Calculated properties

Compound	Space group	Method	Result	experiment
Sr2MnO4	I4/mmm	r2SCAN	largest atomic moment 2.43 μB; magnetisation 0.00 T; lead of parallel spins over the best other order -70 meV per magnetic atom	ordered moment = 2.42 μB (K2NiF4 type, for Mn, along c, neutron diffraction)
GeTaY	P4/nmm	r2SCAN	largest atomic moment 0.22 μB; magnetisation 0.12 T; size of the spin polarisation at Fermi level 31 %; lead of parallel spins over the best other order 10 meV per magnetic atom	-